Computed values

crystal & space group & system & theory & remark & result \\
\hline
SrZn2AlSi & I4mm & - & LDA & - & density of states within about 0.4 eV of the Fermi level 0.253 states/eV per atom \\
A-type promethia & - & neutral oxygen vacancy (6-fold site), 30-atom cell & DD-RSH-CAM & 4f levels left out & theoretical widest gap near the Fermi level 3.602 eV; theoretical gap between filled and empty levels 2.205 eV \\
tetragonal V2Pt3 (110) & No. 139 & 7.6 Å film & r2SCAN+SOC & - & density of states within about 0.2 eV of the Fermi level 1.106 states/eV per atom \\
orthorhombic Sr2CaGa2Ge2 & No. 71 & - & r2SCAN+D3(BJ)-ATM & - & density of states within about 0.4 eV of the Fermi level 0.272 states/eV per atom \\
monoclinic Ti3V2C5 & No. 12 & - & HSEsol & - & density of states within about 0.4 eV of the Fermi level 0.243 states/eV per atom \\
monoclinic RbCrI3 (100) & No. 12 & 13.6 Å film & PBEsol & - & largest spin moment on one atom 3.712 μB \\
monoclinic Rb2SnZn2Te4 (010) & No. 12 & 4.4 Å film & PBEsol & - & surface energy 0.2 J/m2 \\
rhombohedral NaSrPb3B3N6 & No. 166 & - & PET-OMAD-S (machine-learned potential) & doubtful: the cell and its end members may not have kept one structure & energy of mixing from NaSr4B3N6 and NaPb4B3N6 in the Im-3m structure -9.603 meV/atom \\
monoclinic HgN2 & No. 12 & - & HSE06 & - & mean electron mass 0.14 m_e \\
AlSiO3 & - & (10-10) film, about 8 Å thick (on the ordered crystal's own axes), with S for the outermost O & HSE06 & - & theoretical band gap 4.1 eV \\
tetragonal YScIn2N4 & No. 119 & - & N12-SX & - & theoretical smallest direct gap 2.388 eV \\
RbKAg2Cl6 & P-1 & - & PBEsol & - & energy of formation -1.1 eV/atom \\